First-principles data

| crystal | space group | theory | result |
|---|---|---|---|
| SrLaCu2AmO6 | I4mm | r²SCAN | electron density of states mass 4.0 m_e; effective density of conduction states at 300 K 2e+20 per cm³; distance to the next conduction band of its spin 0.02 eV; hole mass 4.9 m_e; hole density of states mass 5.3 m_e; effective density of valence states at 300 K 3.1e+20 per cm³ |
| monoclinic C₁₂H₂₁NO₃S | P2₁, No. 4 | r²SCAN+rVV10 | electron density of states mass 7.2 m_e; effective density of conduction states at 300 K 4.9e+20 per cm³; distance to the next conduction band 0.00 eV; hole mass 5.5 m_e; hole density of states mass 4.6 m_e; effective density of valence states at 300 K 2.5e+20 per cm³ |
| triclinic Y₂W₂O₉ | P1̄, No. 2 | r²SCAN | electron density of states mass 5.8 m_e; effective density of conduction states at 300 K 3.5e+20 per cm³; distance to the next conduction band 0.27 eV; hole mass 6.6 m_e; hole density of states mass 9.4 m_e; effective density of valence states at 300 K 7.2e+20 per cm³ |
| tetragonal ErAgTe₂ | P4̄2₁m, No. 113 | r²SCAN+rVV10 | electron density of states mass 0.78 m_e; effective density of conduction states at 300 K 1.7e+19 per cm³; distance to the next conduction band 0.03 eV; hole mass 0.43 m_e; hole density of states mass 0.42 m_e; effective density of valence states at 300 K 6.7e+18 per cm³ |
| triclinic CaMnP₂O₇ | P1̄, No. 2 | r²SCAN+U | electron density of states mass 0.52 m_e; effective density of conduction states at 300 K 9.4e+18 per cm³; distance to the next conduction band of its spin 0.44 eV; hole mass 43 m_e; hole density of states mass 18 m_e; effective density of valence states at 300 K 1.9e+21 per cm³ |
| rhombohedral LaCuPBr | R3̄m, No. 166 | r²SCAN+rVV10 | electron density of states mass 1.9 m_e; effective density of conduction states at 300 K 6.4e+19 per cm³; distance to the next conduction band 0.66 eV; hole mass 4.0 m_e; hole density of states mass 5.9 m_e; effective density of valence states at 300 K 3.6e+20 per cm³ |
| GeO | P212121 | r²SCAN | electron density of states mass 0.68 m_e; effective density of conduction states at 300 K 1.4e+19 per cm³; distance to the next conduction band 0.39 eV; hole mass 1.0 m_e; hole density of states mass 1.5 m_e; effective density of valence states at 300 K 4.8e+19 per cm³ |
| orthorhombic CaMnPa₂O₈ | Cmmm, No. 65 | r²SCAN | electron density of states mass 6.5 m_e; effective density of conduction states at 300 K 4.1e+20 per cm³; distance to the next conduction band of its spin 0.25 eV; hole mass 1.4 m_e; hole density of states mass 4.1 m_e; effective density of valence states at 300 K 2.1e+20 per cm³ |
| AgO | P21/c | r²SCAN | electron density of states mass 2.0 m_e; effective density of conduction states at 300 K 7e+19 per cm³; distance to the next conduction band 0.66 eV; hole mass 1.4 m_e; hole density of states mass 3.3 m_e; effective density of valence states at 300 K 1.5e+20 per cm³ |
| monoclinic C₂₆H₃₉Cl₂DyN₂O₄ | C2, No. 5 | r²SCAN+rVV10 | electron density of states mass 17 m_e; effective density of conduction states at 300 K 1.7e+21 per cm³; distance to the next conduction band 0.40 eV; hole density of states mass 14 m_e; effective density of valence states at 300 K 1.4e+21 per cm³; distance to the next valence band 0.45 eV |
| tetragonal Rb₅AgO₂S | P4/mmm, No. 123 | r²SCAN+rVV10 | electron density of states mass 2.0 m_e; effective density of conduction states at 300 K 7.2e+19 per cm³; distance to the next conduction band 1.62 eV; hole mass 2.5 m_e; hole density of states mass 7.4 m_e; effective density of valence states at 300 K 5e+20 per cm³ |
| HoFeTeO6 | P-31c | r²SCAN+U | electron density of states mass 16 m_e; effective density of conduction states at 300 K 1.6e+21 per cm³; distance to the next conduction band of its spin 0.00 eV; hole mass 8.6 m_e; hole density of states mass 13 m_e; effective density of valence states at 300 K 1.1e+21 per cm³ |
| RbCeVO5 | C2/c | r²SCAN | electron density of states mass 38 m_e; effective density of conduction states at 300 K 6e+21 per cm³; distance to the next conduction band 0.00 eV; hole mass 2.0 m_e; hole density of states mass 5.6 m_e; effective density of valence states at 300 K 3.3e+20 per cm³ |
| triclinic C₁₁H₁₆BrClNOPt | P1̄, No. 2 | r²SCAN+rVV10 | electron density of states mass 4.8 m_e; effective density of conduction states at 300 K 2.6e+20 per cm³; distance to the next conduction band 0.08 eV; hole density of states mass 13 m_e; effective density of valence states at 300 K 1.1e+21 per cm³; distance to the next valence band 0.11 eV |
| tetragonal MnF₄ | P4₂/mnm, No. 136 | r²SCAN+U+rVV10 | electron density of states mass 8.0 m_e; effective density of conduction states at 300 K 5.7e+20 per cm³; distance to the next conduction band of its spin 0.00 eV; hole mass 41 m_e; hole density of states mass 28 m_e; effective density of valence states at 300 K 3.7e+21 per cm³ |
| monoclinic Sc₂OBr₃ | C2/m, No. 12 | r²SCAN+rVV10 | electron density of states mass 2.9 m_e; effective density of conduction states at 300 K 1.2e+20 per cm³; distance to the next conduction band 0.34 eV; hole mass 11 m_e; hole density of states mass 12 m_e; effective density of valence states at 300 K 1.1e+21 per cm³ |
| monoclinic MgNiNpO₆ | C2/c, No. 15 | r²SCAN+U | electron density of states mass 17 m_e; effective density of conduction states at 300 K 1.8e+21 per cm³; distance to the next conduction band of its spin 0.00 eV; hole mass 8.1 m_e; hole density of states mass 11 m_e; effective density of valence states at 300 K 9.2e+20 per cm³ |
| Cu3N | Pm-3m | r²SCAN | electron density of states mass 0.76 m_e; effective density of conduction states at 300 K 1.6e+19 per cm³; distance to the next conduction band 3.57 eV; hole mass 0.68 m_e; hole density of states mass 2.1 m_e; effective density of valence states at 300 K 7.6e+19 per cm³ |
| monoclinic CaPb₂SnS₄ | P2/m, No. 10 | r²SCAN+rVV10 | electron density of states mass 0.21 m_e; effective density of conduction states at 300 K 2.4e+18 per cm³; distance to the next conduction band 0.23 eV; hole mass 0.098 m_e; hole density of states mass 0.090 m_e; effective density of valence states at 300 K 6.8e+17 per cm³ |
| RbEr(SO4)2 | P-3 | r²SCAN | electron density of states mass 0.56 m_e; effective density of conduction states at 300 K 1.1e+19 per cm³; distance to the next conduction band 0.37 eV; hole mass 9.9 m_e; hole density of states mass 19 m_e; effective density of valence states at 300 K 2.2e+21 per cm³ |
| monoclinic NaSr₂AcS₄ | P2/m, No. 10 | r²SCAN+rVV10 | electron density of states mass 0.69 m_e; effective density of conduction states at 300 K 1.4e+19 per cm³; distance to the next conduction band 1.82 eV; hole mass 1.5 m_e; hole density of states mass 2.8 m_e; effective density of valence states at 300 K 1.2e+20 per cm³ |
| trigonal NaCaCrCl₆ | P3̄1c, No. 163 | r²SCAN+U+rVV10 | electron density of states mass 12 m_e; effective density of conduction states at 300 K 1.1e+21 per cm³; distance to the next conduction band of its spin 0.00 eV; distance to the conduction bottom of the other spin 1.29 eV; hole mass 6.6 m_e; hole density of states mass 9.0 m_e |
| monoclinic EuMgSi₂O₆ | C2/c, No. 15 | r²SCAN | electron density of states mass 0.27 m_e; effective density of conduction states at 300 K 3.5e+18 per cm³; distance to the next conduction band of its spin 1.53 eV; distance to the conduction bottom of the other spin 0.23 eV; distance to the next valence band of its spin 0.00 eV |
| monoclinic Cs₂RuO₂F₄ | C2/m, No. 12 | r²SCAN | electron density of states mass 12 m_e; effective density of conduction states at 300 K 1.1e+21 per cm³; distance to the next conduction band 0.03 eV; hole mass 34 m_e; hole density of states mass 30 m_e; effective density of valence states at 300 K 4.2e+21 per cm³ |
| triclinic As₂Te₂S | P1̄, No. 2 | r²SCAN+rVV10 | electron density of states mass 0.69 m_e; effective density of conduction states at 300 K 1.5e+19 per cm³; distance to the next conduction band 0.66 eV; hole mass 0.76 m_e; hole density of states mass 1.3 m_e; effective density of valence states at 300 K 3.8e+19 per cm³ |
| Ba2PtZrO6 | Fm-3m | r²SCAN | electron density of states mass 4.1 m_e; effective density of conduction states at 300 K 2.1e+20 per cm³; distance to the next conduction band 0.00 eV; hole mass 2.5 m_e; hole density of states mass 11 m_e; effective density of valence states at 300 K 9.1e+20 per cm³ |
| Sr2CdRhO6 | P21/c | r²SCAN | electron density of states mass 11 m_e; effective density of conduction states at 300 K 9.8e+20 per cm³; distance to the next conduction band of its spin 0.00 eV; hole mass 8.2 m_e; hole density of states mass 11 m_e; effective density of valence states at 300 K 9.5e+20 per cm³ |
| monoclinic TlCu(SO₄)(OH) | P2₁/m, No. 11 | r²SCAN+rVV10 | electron density of states mass 11 m_e; effective density of conduction states at 300 K 9.6e+20 per cm³; distance to the next conduction band of its spin 0.12 eV; hole mass within layers 42 m_e; hole density of states mass 20 m_e; effective density of valence states at 300 K 2.3e+21 per cm³ |
| cubic Cs₂NbBr₆ | Fm3̄m, No. 225 | r²SCAN+rVV10 | electron density of states mass 3.1 m_e; effective density of conduction states at 300 K 1.4e+20 per cm³; distance to the next conduction band of its spin 0.00 eV; distance to the conduction bottom of the other spin 0.47 eV; hole mass 6.1 m_e; hole density of states mass 8.2 m_e |
| BaMgSbF | P4/nmm | r²SCAN+rVV10 | electron density of states mass 0.40 m_e; effective density of conduction states at 300 K 6.4e+18 per cm³; distance to the next conduction band 0.44 eV; hole mass 0.62 m_e; hole density of states mass 3.8 m_e; effective density of valence states at 300 K 1.9e+20 per cm³ |
| tetragonal Ra₂LaCu₂TaO₈ | P4/mmm, No. 123 | r²SCAN | electron density of states mass 1.7 m_e; effective density of conduction states at 300 K 5.7e+19 per cm³; distance to the next conduction band of its spin 0.02 eV; hole mass 0.63 m_e; hole density of states mass 3.1 m_e; effective density of valence states at 300 K 1.4e+20 per cm³ |
| rhombohedral Ba₈As₄Br₃Cl | R3̄m, No. 166 | r²SCAN+rVV10 | electron density of states mass 1.0 m_e; effective density of conduction states at 300 K 2.6e+19 per cm³; distance to the next conduction band 0.00 eV; hole mass 4.1 m_e; hole density of states mass 8.7 m_e; effective density of valence states at 300 K 6.4e+20 per cm³ |